Simulation summary

Formula & Symmetry & Case & Method & Remark & Result \\
\hline
hexagonal Mn2SbPb & P-6m2, hexagonal & under biaxial strain of +2% in the (0001) plane, other dimensions fixed & GGA-PBE & - & net magnetic moment 1.66 μB per atom \\
Na6S5O & P31m & +3.6% biaxial strain in the (0001) plane & PBE+D3(BJ) & - & mean electron effective mass 0.35 electron masses \\
GaAl3In2N6 & P3m1 & - & PET-MAD-S 1.6 (machine-learned potential) & without LO-TO splitting & highest zone-center phonon frequency 820 cm⁻¹ \\
rhombohedral ordered LiTa0.5Nb0.5O3 & R3, rhombohedral & - & MACE-MPA-0 (machine-learned potential) & - & formation energy -2.73 eV per atom \\
ordered In0.5Ga0.5S & - & freestanding sheet & SevenNet-l3i5 (machine-learned potential) & - & formation energy -0.57 eV per atom \\
monoclinic Li5NaCl6 & C2/m, monoclinic & - & PET-MAD-S 1.6 (machine-learned potential) & - & shear modulus (Hill average) 20.40 GPa; Young's modulus (Hill average) 51.03 GPa; Poisson's ratio (Hill average) 0.251; longitudinal speed of sound in a polycrystal 5.381 km/s; transverse speed of sound in a polycrystal 3.103 km/s; elastic Debye temperature 393.9 K \\
monoclinic B8N7P & Cm, monoclinic & -1.6% [100] uniaxial strain & GFN1-xTB (tight binding) & - & energy relative to the unstrained cell 4.072 meV/atom; uniaxial stress, positive in tension -12.54 GPa \\
monoclinic ordered Ga0.5Al0.5N & C2/m, monoclinic & - & r²SCAN & - & mean distance from the Ga site to its 6 nearest neighbours 2.079 Å \\